First-principles data

Sc4CSe2S [Cmmm, No. 65] by SG4 -> average DOS within approximately ±0.4 eV of the Fermi level 0.345 states/eV per atom, E_mix (ref. Sc4CSe3 and Sc4CS3, both Cmmm) 63.62 meV per atom
AgCuZnSnTe4 [I-4, No. 82] by HSE06 -> calculated E_gap (HOMO-LUMO) 0.520 eV